DFT results

formula; system; functional; remark; surface energy (mean of both faces) [J m⁻²]; ΔE_tot w.r.t. the bulk P21/c phase [meV per cation]
m-Hf0.5Zr0.5O2 (011) slab in vacuum (P21/c, 5 cation layers); Hf and Zr in alternate planes, bare; one-shot HSE06 on r2SCAN+rVV10 orbitals and geometries; not checked against measurements; 1.68; 789.6